GGA-PBEsol predicts that trigonal Hg2Zn4S3Se3 [P3m1, #156] (+1% uniaxial strain along [0001]) has a lowest zone-centre optic mode frequency (negative when imaginary) of 22.22 cm^-1. MACE-MPA-0 (machine-learned potential) predicts that tetragonal SrCd2PtPb [I4mm, #107] has a lowest zone-centre optic mode frequency (negative when imaginary) of 48.01 cm^-1. PET-MAD-S 1.6 (machine-learned potential) predicts that hexagonal Mo4AlSiN2 [P-6m2, #187] has a lowest zone-centre optic mode frequency (negative when imaginary) of 67.65 cm^-1. PET-MAD-S 1.6 (machine-learned potential) predicts that trigonal InGa3N3Sb [P3m1, #156] has a lowest zone-centre optic mode frequency (negative when imaginary) of 36.69 cm^-1. r²SCAN predicts that PbCdS2 [R-3m] has a lowest zone-centre optic mode frequency (negative when imaginary) of 61.32 cm^-1. r²SCAN gives orthorhombic BaSrHgSb2 [Cmc2_1, #36] a lowest zone-centre optic mode frequency (negative when imaginary) of 32.05 cm^-1. GGA-PBEsol predicts that cubic Y6InBiO2 [Fm-3m, #225] (+1% uniaxial strain along [110]) has a lowest zone-centre optic mode frequency (negative when imaginary) of 64.44 cm^-1. r²SCAN gives hexagonal Li5Pd [P-62m, #189] (on the lattice of Mg5Pd) a lowest zone-centre optic mode frequency (negative when imaginary) of 70.43 cm^-1.